DFT results

ZnAl2O4 (100)/tetragonal HfO2 (001) interface | r2SCAN+rVV10 with HSE06 band edges | valence offset (film less substrate) -0.20 eV | conduction offset (film less substrate) -0.46 eV
Ir/CdTe (110) interface | r2SCAN with HSE06 band edges (remark: this method failed a lab check: a barrier's change between two contacts on one III–V crystal; this method failed a lab check: a barrier's change between two nitrides or other such compounds on Si or Ge) | electron barrier 0.02 eV | hole barrier 1.23 eV